First-principles data

Crystal; Space group; Case; Theory; Remark; Result
non-crystalline Al2O3 carrying 7.2 OH per nm² of surface; -; "C atom (bonded to 3 H and C; one of 12 alike) of intact adsorbed Hf(OtBu)4, adsorption density 0.45 nm⁻²"; PBEsol ΔSCF on r2SCAN+rVV10 geometries; "not checked against measurements; one small patch, and a learned potential made the glass; the surface is metastable, as it has a lower form; partly dissociated, with a bond stretched by over 18%; a bond of the surface opens"; core-level C 1s binding-energy shift (relative to C bonded to 3 H and C in gaseous Hf(OtBu)4) -0.56 eV
bare Co(0001); -; "C atom (bonded to H, 2 C and Ru; one of 5 alike) of intact adsorbed RuCp2, coverage 1.19 per nm²"; r2SCAN ΔSCF on r2SCAN+rVV10 geometries; "not checked against measurements; partly dissociated, with a bond stretched by over 18%; at best metastable, as a reacted form is lower"; "C 1s core-level shift relative to C bonded to H, 2 C and Ru in gas-phase RuCp2 (adsorbate-free surface's work function added) -0.41 eV; initial-state part of the C 1s shift (relative to C bonded to H, 2 C and Ru in gaseous RuCp2, after adding the adsorbate-free surface's work function) 1.95 eV; final-state (screening) part of the C 1s shift (relative to C bonded to H, 2 C and Ru in gaseous RuCp2, after adding the adsorbate-free surface's work function) -2.36 eV"
bare, unpassivated (100) MgO; -; C atom (bonded to O and 2 C) of intact adsorbed hexafluoroacetylacetone (enol), adsorption density 0.71 nm⁻²; r2SCAN ΔSCF on r2SCAN+rVV10 geometries; "not checked against measurements; at best metastable, as a reacted form is lower; a bond of the surface opens; less sure, as electrons probably drifted into a level that the hole pulls down"; "change in carbon 1s binding energy from that of carbon bonded to O and 2 C in gaseous hexafluoroacetylacetone at heavy-atom distances of 1.31, 1.36 and 1.52 Å -3.03 eV; final-state (screening) part of the C 1s shift (relative to C bonded to O and 2 C in gaseous Hhfac, 1.31, 1.36 and 1.52 Å from its heavy neighbours) -0.88 eV"
adsorbate-free Cu(111); -; "C atom (bonded to 3 H and C; one of 6 alike) of intact adsorbed Mo(NtBu)2(NMe2)2, adsorption density 0.67 nm⁻²"; r2SCAN ΔSCF on r2SCAN+rVV10 geometries; "not checked against measurements; the hole is probably overscreened in this small cell; a charge-transfer final state, so the main line may lie higher"; "core-level C 1s binding-energy shift (relative to C bonded to 3 H and C in gaseous Mo(NtBu)2(NMe2)2, after adding the adsorbate-free surface's work function) 0.20 eV; final-state (screening) part of the C 1s shift (relative to C bonded to 3 H and C in gaseous Mo(NtBu)2(NMe2)2, after adding the adsorbate-free surface's work function) -1.41 eV"
β-Si3N4(0001) with 6.0 NH2 and 6.0 NH per nm²; -; "C atom (in C4H14N3Ti; bonded to 3 H and N; one of 4 alike) of the adsorbed product of the step N-Ti(NMe2)3* + NH3 → N-Ti(NH2)(NMe2)2* + HNMe2 (earlier: Ti(NMe2)4 binds at N-H and loses NMe2 as HNMe2), coverage 0.67 per nm²"; HSE06 ΔSCF on r2SCAN+rVV10 geometries; "not checked against measurements; the product may have lower forms"; ΔBE(C 1s) referenced to C with 3 H neighbors and one N neighbor in gaseous Ti(NMe2)4, 8-atom average -1.02 eV
AlN(10-10) with one NH2 on each surface Al atom and one H on each surface N atom; -; "C atom (bonded to 3 H and N; one of 8 alike) of intact adsorbed Hf(NMe2)4, adsorption density 1.08 nm⁻²"; PBEsol ΔSCF on r2SCAN+rVV10 geometries; not checked against measurements; C 1s binding-energy shift relative to gas-phase Hf(NMe2)4 (C bonded to 3 H and N), averaged over 8 atoms of this kind -1.47 eV
non-crystalline InGaZnO4 carrying 6.9 OH per nm² of surface; -; "C atom (bonded to 3 F and C; one of 2 alike) of intact adsorbed hexafluoroacetylacetone (enol), adsorption density 0.86 nm⁻²"; PBEsol ΔSCF on r2SCAN+rVV10 geometries; "not checked against measurements; one small patch, and a learned potential made the glass; the surface is metastable, as it has a lower form; at best metastable, as a reacted form is lower; a bond of the surface opens"; C 1s binding energy shift referenced to gas-phase 1,1,1,5,5,5-hexafluoro-2,4-pentanedione (C bonded to 3 F and C), mean over 2 such atoms -1.72 eV
adsorbate-free Ru(0001); -; "C atom (bonded to 3 H and N; one of 4 alike) of intact adsorbed SiMe2(NMe2)2, adsorption density 0.99 nm⁻²"; PBEsol ΔSCF on r2SCAN+rVV10 geometries; not checked against measurements; vacuum-referenced C 1s binding-energy shift (work function of the adsorbate-free surface added) vs. gas-phase SiMe2(NMe2)2 (C bonded to 3 H and N) -0.23 eV
adsorbate-free Ir(111); -; "C atom (bonded to 3 H and N; one of 6 alike) of intact adsorbed HfCp(NMe2)3, adsorption density 0.98 nm⁻²"; r2SCAN ΔSCF on r2SCAN+rVV10 geometries; "not checked against measurements; partly dissociated, with a bond stretched by over 18%"; "chemical shift ΔEb of the C 1s core level, vacuum-referenced by adding the adsorbate-free surface's work function, relative to C bound to 3 H and N in an isolated HfCp(NMe2)3 molecule -0.26 eV; initial-state part of the C 1s shift (relative to C bonded to 3 H and N in gaseous HfCp(NMe2)3, after adding the adsorbate-free surface's work function) 1.89 eV; final-state (screening) part of the C 1s shift (relative to C bonded to 3 H and N in gaseous HfCp(NMe2)3, after adding the adsorbate-free surface's work function) -2.15 eV"
adsorbate-free W(110); -; "C atom (bonded to H, N and C, and to W of the surface; one of 2 alike) of intact adsorbed imidazole, adsorption density 0.88 nm⁻²"; PBEsol ΔSCF on r2SCAN+rVV10 geometries; not checked against measurements; core-level C 1s binding-energy shift (relative to C bonded to H, C and N in gaseous imidazole, a mean over 2 such atoms, after adding the adsorbate-free surface's work function) -1.42 eV
non-crystalline SiO2 carrying 4.1 OH per nm² of surface; -; "C atom (bonded to H, 2 C and Mg; one of 6 alike) of intact adsorbed MgCp2, adsorption density 0.69 nm⁻²"; PBEsol ΔSCF on r2SCAN+rVV10 geometries; "not checked against measurements; one small patch, and a learned potential made the glass; the surface is metastable, as it has a lower form; partly dissociated, with a bond stretched by over 18%"; shift in carbon 1s binding energy from that of carbon bonded to H, 2 C and Mg in gaseous bis(cyclopentadienyl)magnesium -0.84 eV
SiO2 on the {0001} faces of 4H-SiC; -; "added C atom (bonded to 1 C at 1.47 Å and 3 Si at 1.78 to 1.84 Å; 6.6 Å into the 4H-SiC from the interface at the Si face (0001) of 4H-SiC) at interstitial C (charge -2; 6.6 Å into the 4H-SiC from the interface at the Si face (0001) of 4H-SiC) in a stack"; PBEsol ΔSCF on HSE06 geometries; "atoms' shifts narrowly missed their lab check; one small model of the interface"; "C 1s binding energy minus its average over interior sites of the 4H-SiC without the defect -1.55 eV; initial-state component of the C 1s binding-energy shift, referenced to the average peak position inside pristine 4H-SiC -1.55 eV; final-state term of ΔBE(C 1s) vs. avg. BE inside defect-free 4H-SiC 0.00 eV"
HfO2(001) (monoclinic, clean surface); -; C atom (bonded to 2 H and C, and to Hf of the surface) of intact adsorbed C2H4, adsorption density 0.95 nm⁻²; r2SCAN ΔSCF on r2SCAN+rVV10 geometries; "not checked against measurements; the surface is metastable, as it has a lower form; a bond of the surface opens"; "C 1s core-electron binding energy shift (ΔCEBE) relative to C bound to 2 H and C in an isolated C2H4 molecule -2.13 eV; initial-state C 1s binding energy shift with respect to C bound to 2 H and another C in gaseous C2H4 -0.28 eV; final-state contribution to the C 1s core-level shift relative to C bonded to 2 H and C in gas-phase C2H4 -1.85 eV"
clean rutile TiO2(110) surface; -; "C atom (in C5H7O2; bonded to O and 2 C; one of 2 alike) of reacted acetylacetone (enol) (split into C5H7O2 (on Ti) and H (on O)), adsorption density 0.87 nm⁻²"; HSE06 ΔSCF on r2SCAN+rVV10 geometries; "not checked against measurements; other products may be lower"; core-level C 1s binding-energy shift relative to C bonded to O and 2 C in gaseous Hacac, C-O 1.25 Å, C-C 1.43 to 1.50 Å 0.07 eV
Si0.5Ge0.5(100)-(2×1), with one Cl on each dimer atom; -; "C atom (in C2H5; bonded to 2 H and C, and to Ge of the surface) of reacted ZnEt2 (split into C2H5ClZn (with Cl from the slab, on Cl) and C2H5 (on Ge)), coverage 0.82 per nm²"; HSE06 ΔSCF on r2SCAN+rVV10 geometries; "not checked against measurements; one random arrangement of the alloy; other products may be lower"; C 1s binding energy shift referenced to C bonded to 2 H, C and Zn in gaseous diethylzinc 0.07 eV
4H-carborundum; P6_3mc; Ge-on-Si substitution neighboring a C vacancy defect (Ge_{Si}–v_{C}), 4H polytype, charge 0, on the C site with 4 Si at 1.89 Å and the Si site with 4 C at 1.89 to 1.90 Å, atom: C with 3 Si at 1.87 to 1.90 Å and 1 Ge at 2.10 Å, 2.1 Å from the defect; HSE06 ΔSCF on r2SCAN geometries; such values missed their lab check; "C 1s core-level shift relative to the same site in the perfect crystal 0.17 eV; C 1s core-level shift with respect to the site-averaged pristine bulk value 0.14 eV"
non-crystalline Ta2O5 carrying 4.7 OH per nm² of surface; -; "C atom (in C4H10AlO; bonded to 3 H and Al) of the adsorbed product of the step O-H* + AlMe2(OiPr) → O-AlMe(OiPr)* + CH4, adsorption density 0.79 nm⁻²"; r2SCAN ΔSCF on r2SCAN+rVV10 geometries; "not checked against measurements; one small patch, and a learned potential made the glass; the surface is metastable, as it has a lower form; the product may have lower forms"; "chemical shift of the carbon 1s binding energy relative to carbon bound to 3 H and Al in dimethylaluminium isopropoxide vapour -1.65 eV; initial-state part of the C 1s shift (relative to C bonded to 3 H and Al in gaseous AlMe2(OiPr)) -0.61 eV; core-hole screening (final-state) term of the C 1s binding energy shift w.r.t. C with 3 H and one Al neighbors in gas-phase DMAI -1.04 eV"
bare (100)-oriented germanium surface with asymmetric dimers in a primitive (2×2) pattern; -; "C atom (bonded to H and 2 C; one of 2 alike) of intact adsorbed MgCp2, adsorption density 0.78 nm⁻²"; r2SCAN ΔSCF on r2SCAN+rVV10 geometries; "not checked against measurements; partly dissociated, with a bond stretched by over 18%; less sure, as electrons probably drifted into a level that the hole pulls down"; "shift in carbon 1s binding energy from that of carbon bonded to H, 2 C and Mg in gaseous bis(cyclopentadienyl)magnesium -1.07 eV; CLS_FS of C 1s with respect to C bonded to H, 2 C and Mg in gaseous MgCp2 -2.17 eV"
clean (010) surface of β-Ga2O3; -; C atom (bonded to H, O and 2 C) of intact adsorbed iPrOH, adsorption density 0.73 nm⁻²; PBEsol ΔSCF on r2SCAN+rVV10 geometries; "not checked against measurements; the surface is metastable, as it has a lower form"; C 1s BE shift referenced to C bonded to H, O and 2 C in gas-phase iPrOH 0.32 eV
2×1-reconstructed Si(100) slab with both atoms of every dimer singly Cl-terminated; -; "C atom (in CH3Zn; bonded to 3 H and Zn) of reacted ZnMe2 (split into CH3ClZn (with Cl from the slab, with no bond to the surface) and CH3 (on Si)), adsorption density 0.85 nm⁻²"; PBEsol ΔSCF on r2SCAN+rVV10 geometries; "not checked against measurements; other products may be lower"; core-level C 1s binding-energy shift (relative to C bonded to 3 H and Zn in gaseous ZnMe2) -0.44 eV
hydroxylated hexagonal La2O3(0001) (10.0 OH/nm²); -; "C atom (in C7H12HfNO; bonded to H, 2 C and Hf; one of 5 alike) of the adsorbed product of the step O-Hf(C5H5)(NMe2)2* + H2O → O-Hf(C5H5)(NMe2)(OH)* + HNMe2 (earlier: HfCp(NMe2)3 binds at O-H and loses NMe2 as HNMe2), adsorption density 0.83 nm⁻²"; HSE06 ΔSCF on r2SCAN+rVV10 geometries; "not checked against measurements; one of several forms of this termination; the surface is metastable, as it has a lower form; the product may have lower forms; a little less sure, as it converged slowly"; carbon 1s core-electron binding energy shift (ΔCEBE) relative to C bonded to H, 2 C and Hf in tris(dimethylamino)cyclopentadienyl hafnium vapor -1.56 eV